{"compound": "GaSc3Zn2", "space_group": "P-3m1, #164", "method": "r²SCAN", "mean Bader atomic volume of scandium [Å3]": 12.2, "mean Bader atomic volume of zinc [Å3]": 23.5, "mean Bader atomic volume of gallium [Å3]": 27.3}
{"compound": "Au3CaZn2", "space_group": "Cmcm, #63", "method": "r²SCAN", "mean Bader atomic volume of calcium [Å3]": 15.4, "mean Bader atomic volume of gold [Å3]": 25.4, "mean Bader atomic volume of zinc [Å3]": 14.4}
{"compound": "AlGaTa4", "space_group": "P4/mcc, #124", "method": "r²SCAN", "mean Bader atomic volume of tantalum [Å3]": 17.8, "mean Bader atomic volume of gallium [Å3]": 16.3, "mean Bader atomic volume of aluminum [Å3]": 13.2}
{"compound": "Al2MoV5", "space_group": "I4/mmm, #139", "method": "r²SCAN", "mean Bader atomic volume of vanadium [Å3]": 12.8, "mean Bader atomic volume of molybdenum [Å3]": 19.2, "mean Bader atomic volume of aluminum [Å3]": 15.4}
{"compound": "MoNiZr2", "space_group": "P4/mmm, #123", "method": "r²SCAN", "mean Bader atomic volume of zirconium [Å3]": 14.8, "mean Bader atomic volume of molybdenum [Å3]": 21.5, "mean Bader atomic volume of nickel [Å3]": 18.8}
{"compound": "TaVPt2", "space_group": "P4/mmm", "method": "r²SCAN", "mean Bader atomic volume of tantalum [Å3]": 13.2, "mean Bader atomic volume of vanadium [Å3]": 10.1, "mean Bader atomic volume of platinum [Å3]": 18.7}
{"compound": "As4HfNi4TiZr", "space_group": "Pm, #6", "method": "r²SCAN", "mean Bader atomic volume of hafnium [Å3]": 13.3, "mean Bader atomic volume of zirconium [Å3]": 13.5, "mean Bader atomic volume of titanium [Å3]": 10.5, "mean Bader atomic volume of nickel [Å3]": 12.9, "mean Bader atomic volume of arsenic [Å3]": 20.5}
{"compound": "EuSi2Zn2", "space_group": "I4/mmm, #139", "method": "r²SCAN", "mean Bader atomic volume of europium [Å3]": 19.2, "mean Bader atomic volume of zinc [Å3]": 15.2, "mean Bader atomic volume of silicon [Å3]": 20.6}
{"compound": "GdTa3O9", "space_group": "P21/m", "method": "r²SCAN", "mean Bader atomic volume of gadolinium [Å3]": 14.3, "mean Bader atomic volume of tantalum [Å3]": 9.1, "mean Bader atomic volume of oxygen [Å3]": 13.5}
{"compound": "CuMnRb2S4", "space_group": "Fddd, #70", "method": "r²SCAN+rVV10", "mean Bader atomic volume of rubidium [Å3]": 27.7, "mean Bader atomic volume of copper [Å3]": 13.1, "mean Bader atomic volume of manganese [Å3]": 10.3, "mean Bader atomic volume of sulfur [Å3]": 31.2}
{"compound": "Ca6ClNPb2", "space_group": "Fm-3m, #225", "method": "r²SCAN+rVV10", "mean Bader atomic volume of calcium [Å3]": 15.4, "mean Bader atomic volume of lead [Å3]": 61.4, "mean Bader atomic volume of nitrogen [Å3]": 18.6, "mean Bader atomic volume of chlorine [Å3]": 26.2}
{"compound": "Cs6Ag2O", "space_group": "P63mc", "method": "r²SCAN", "mean Bader atomic volume of cesium [Å3]": 48.5, "mean Bader atomic volume of silver [Å3]": 68.8, "mean Bader atomic volume of oxygen [Å3]": 18.6}
{"compound": "Ba3MgO9Sn2", "space_group": "P-3m1, #164", "method": "r²SCAN", "mean Bader atomic volume of barium [Å3]": 21.9, "mean Bader atomic volume of magnesium [Å3]": 4.6, "mean Bader atomic volume of tin [Å3]": 9.5, "mean Bader atomic volume of oxygen [Å3]": 13.6}
{"compound": "PbSe", "space_group": "P63mc, #186", "method": "r²SCAN+rVV10", "mean Bader atomic volume of lead [Å3]": 26.0, "mean Bader atomic volume of selenium [Å3]": 33.1}
{"compound": "CrGaRh2", "space_group": "Fm-3m, #225", "method": "r²SCAN", "mean Bader atomic volume of rhodium [Å3]": 16.7, "mean Bader atomic volume of chromium [Å3]": 9.8, "mean Bader atomic volume of gallium [Å3]": 11.3}
{"compound": "F6InKMn", "space_group": "P-31c, #163", "method": "r²SCAN+U", "mean Bader atomic volume of potassium [Å3]": 20.9, "mean Bader atomic volume of manganese [Å3]": 10.3, "mean Bader atomic volume of indium [Å3]": 11.4, "mean Bader atomic volume of fluorine [Å3]": 17.5}